{"compound": "HgGeF6", "space_group": "R-3, no. 148", "system": "oxygen-on-fluorine substitution, 1 in 24", "method": "PBEsol+D3", "net spin moment of the cell [μB]": 1, "largest spin moment on one atom [μB]": 0.530}
{"compound": "SnAg2RaS4", "space_group": "I222, no. 23", "system": "neutral vacancy on the tin sublattice, 32-atom cell", "method": "OFR2", "remark": "doubtful: the moment doesn't fit the electron count, so bands are partly filled on this k-mesh", "net spin moment of the cell [μB]": 2.163, "largest spin moment on one atom [μB]": 0.269}
{"compound": "LaBaF5", "space_group": "C2/c, no. 15", "system": "neutral copper at an interstitial site, 28-atom cell", "method": "r2SCAN", "net spin moment of the cell [μB]": 1, "largest spin moment on one atom [μB]": 0.131}
{"compound": "iron(III) vanadate", "space_group": "Imma, no. 74", "system": "arsenic-on-oxygen substitution (next to 1 V), 1 in 16", "method": "r2SCAN+rVV10", "net spin moment of the cell [μB]": 3, "largest spin moment on one atom [μB]": 3.900}
{"compound": "BiTaO4", "space_group": "P-1", "system": "Ru substituting for Ta (site 1 of 2), 1 in 4", "method": "r2SCAN", "net spin moment of the cell [μB]": 3}
{"compound": "ordered BiSeCl0.5I0.5", "space_group": "P3m1, no. 156", "system": "germanium-on-bismuth substitution (6-fold site), 1 in 8", "method": "LDA", "remark": "doubtful: the moment doesn't fit the electron count, so bands are partly filled on this k-mesh", "net spin moment of the cell [μB]": 0.785, "largest spin moment on one atom [μB]": 0.161}
{"compound": "Na4FeO3", "space_group": "Cc", "system": "neutral O vacancy (site 1 of 3), 32-atom cell", "method": "PBEsol", "remark": "doubtful: the moment doesn't fit the electron count, so bands are partly filled on this k-mesh", "net spin moment of the cell [μB]": 15.25, "largest spin moment on one atom [μB]": 3.144}
{"compound": "barium sulfate", "space_group": "Pnma, no. 62", "system": "cesium-on-barium substitution, 1 in 8", "method": "r2SCAN+rVV10", "net spin moment of the cell [μB]": 1, "largest spin moment on one atom [μB]": 0.098}
{"compound": "RbAgC2", "space_group": "P4/mmm", "system": "As substituting for C, 1 in 16", "method": "mBEEF", "net spin moment of the cell [μB]": 1, "largest spin moment on one atom [μB]": 0.321}
{"compound": "Al2In4PAs5", "space_group": "P3m1, no. 156", "system": "neutral aluminum antisite on the arsenic site (site 5 of 5), 36-atom cell", "method": "mBEEF", "remark": "doubtful", "net spin moment of the cell [μB]": 0.249, "largest spin moment on one atom [μB]": 0.018}
{"compound": "ordered Cd0.8Zn0.2Se0.4Te0.6", "space_group": "Imm2, no. 44", "system": "neutral vacancy on the cadmium sublattice (site 4 of 4), 30-atom cell", "method": "r2SCAN", "remark": "doubtful: the moment doesn't fit the electron count, so bands are partly filled on this k-mesh", "net spin moment of the cell [μB]": 1.238, "largest spin moment on one atom [μB]": 0.227}
{"compound": "alpha-arsenic(III) telluride", "system": "niobium-on-arsenic substitution (3-fold site), 1 in 12", "method": "MS0", "remark": "doubtful: the moment doesn't fit the electron count, so bands are partly filled on this k-mesh", "net spin moment of the cell [μB]": 1.233, "largest spin moment on one atom [μB]": 0.710}
{"compound": "NiRb3O2", "space_group": "P42/mnm, no. 136", "system": "cobalt-on-nickel substitution, 1 in 4", "method": "r2SCAN+rVV10", "net spin moment of the cell [μB]": 5, "largest spin moment on one atom [μB]": 1.744}
{"compound": "Ga2AgNaS4", "space_group": "I-4, no. 82", "system": "neutral silver antisite on the gallium site (site 1 of 2), 32-atom cell", "method": "PBEsol", "net spin moment of the cell [μB]": 1.924, "largest spin moment on one atom [μB]": 0.247}
{"compound": "AlFe3Y2", "space_group": "R-3m, no. 166", "system": "neutral iron antisite on the aluminum site, 24-atom cell", "method": "PBEsol", "remark": "doubtful", "net spin moment of the cell [μB]": 17.47}
{"compound": "FeLa2LiO6", "space_group": "R-3, no. 148", "system": "platinum-on-lithium substitution, 1 in 4", "method": "BLYP+U", "remark": "not the ground state", "net spin moment of the cell [μB]": 15, "largest spin moment on one atom [μB]": 3.643}
{"compound": "AuRbI4O12", "space_group": "C2, no. 5", "system": "neutral gold antisite on the iodine site (site 1 of 2), 36-atom cell", "method": "LDA", "net spin moment of the cell [μB]": 2.001, "largest spin moment on one atom [μB]": 0.628}
{"compound": "RhNiF6", "space_group": "P312, no. 149", "system": "neutral interstitial fluorine, 24-atom cell", "method": "r2SCAN", "net spin moment of the cell [μB]": 8, "largest spin moment on one atom [μB]": 1.779}
{"compound": "K2NiF4-type ZrBa2O4", "system": "tungsten-on-zirconium substitution, 1 in 5", "method": "MS0", "net spin moment of the cell [μB]": 2}
{"compound": "VSr3Si2O8", "space_group": "P-3m1, no. 164", "system": "neutral vacancy on the strontium sublattice (6-fold site), 42-atom cell", "method": "MS0", "net spin moment of the cell [μB]": 7, "largest spin moment on one atom [μB]": 2.603}
{"compound": "SrH2S2", "space_group": "P-3m1, no. 164", "system": "neutral vacancy on the hydrogen sublattice, 45-atom cell", "method": "r2SCAN+rVV10", "net spin moment of the cell [μB]": 1}
{"compound": "TaTl3S4", "space_group": "I-43m, no. 217", "system": "molybdenum-on-tantalum substitution, 1 in 4", "method": "r2SCAN", "net spin moment of the cell [μB]": 0.998, "largest spin moment on one atom [μB]": 0.751}
{"compound": "K2YSbS4", "space_group": "P2/m", "system": "neutral Cu interstitial, 32-atom cell", "method": "PBEsol", "net spin moment of the cell [μB]": 1, "largest spin moment on one atom [μB]": 0.183}
{"compound": "NaBiHf2O6", "space_group": "C2/m", "system": "Nb substituting for Hf, 1 in 6", "method": "r2SCAN+D3(BJ)", "net spin moment of the cell [μB]": 1}
{"compound": "NiMnSe2O8", "space_group": "P-3m1, no. 164", "system": "neutral vacancy on the selenium sublattice, 36-atom cell", "method": "r2SCAN", "remark": "not the ground state; doubtful", "net spin moment of the cell [μB]": 15}
{"compound": "BeMgSi2As4", "space_group": "I-4, no. 82", "system": "neutral vacancy on the silicon sublattice (site 2 of 2), 64-atom cell", "method": "vdW-DF2", "remark": "doubtful", "net spin moment of the cell [μB]": 0.151, "largest spin moment on one atom [μB]": 0.014}
{"compound": "Ga2Si2O7", "space_group": "C2/m, no. 12", "system": "zinc-on-gallium substitution, 1 in 8", "method": "PBEsol", "net spin moment of the cell [μB]": 1, "largest spin moment on one atom [μB]": 0.106}
{"compound": "LuSi2NbO8", "space_group": "I-4", "system": "neutral Nb vacancy, 48-atom cell", "method": "PBEsol", "net spin moment of the cell [μB]": 5, "largest spin moment on one atom [μB]": 0.436}
{"compound": "LaOH", "space_group": "R-3m", "system": "neutral H vacancy, 24-atom cell", "method": "PBEsol", "net spin moment of the cell [μB]": 1, "largest spin moment on one atom [μB]": 0.050}
{"compound": "delafossite LaCuO2", "space_group": "R-3m", "system": "Na substituting for La, 1 in 8", "method": "r2SCAN+D3(BJ)", "net spin moment of the cell [μB]": 2, "largest spin moment on one atom [μB]": 0.174}
{"compound": "Al3Ni2Co6Rh", "space_group": "Fmmm, no. 69", "system": "neutral rhodium antisite on the cobalt site (next to 4 Al, 4 Co, 2 Ni and 2 Rh), 36-atom cell", "method": "r2SCAN", "net spin moment of the cell [μB]": 33.67, "largest spin moment on one atom [μB]": 1.932}
{"compound": "Co4IrTa", "space_group": "F-43m, no. 216", "system": "iron-on-cobalt substitution, 1 in 16", "method": "HSE06", "net spin moment of the cell [μB]": 32.64, "largest spin moment on one atom [μB]": 3.229}